cubic Al3Sc (scandium trialuminide) (Pm-3m), free-standing (110) nanofilm (thickness 3.03 nm), 21 atomic layers thick, Al-terminated top and bottom, current in the [001] direction at 300 K
functional: DFT-r2SCAN
remark: not checked against measurements
ballistic conductance per width: 19.9 G₀/nm
ballistic conductance per cross-sectional area: 0.509 ×10¹⁵ S/m²
ratio to the bulk's ballistic conductance per area: 0.876
ratio to the bulk's conductivity (at the same constant relaxation time): 0.662

Y2Si2O7 (amorphous), reaction Y-O + H2O → Y-OH + H-O of one molecule with one Y-O bond, at one representative 2.37 Å Y–O bond, attacked Y coordinated by 7 O, leaving O by 1 Si and 2 Y at 87° and 129° to that bond
functional: rev-vdW-DF2 on r²SCAN+rVV10 geometries
remark: the same calculation in r2SCAN+rVV10 missed its lab check on reaction energies; a learned potential made the glass; other bonds change too; the search is unsure in glasses with a metal; the attacked bond doesn't fully break
reaction energy (from the free gas and the empty glass, negative if favourable): 0.15 eV

freestanding (11-20)-oriented α-Al2O3 (corundum structure, R-3c) film 2 cation layers thick, indexing cell: 4.8 × 4.8 × 13.0 Å, adsorbates: none
functional: HSE06 on r²SCAN+rVV10 geometries
remark: not checked against measurements; it may have no barrier to the lower form; only metastable
surface energy (mean of both faces): 2.0 J/m²
energy relative to the bulk α (corundum, R-3c) phase: 1118.0 meV per cation
magnitude of the difference between its faces' vacuum levels: 0.00 eV

surface reaction CHNH_ads → HCN_ads + H_ads on CoSi2(110), Co/Si termination
functional: r²SCAN+rVV10//rev-vdW-DF2
remark: the same calculation in rev-vdW-DF2 missed its lab check
activation barrier from the adsorbed reactant: 1.39 eV